1. FeCoNi2 (space group R3m), at 3 GPa: EAM (force field) V/N 11.1 Å^3/atom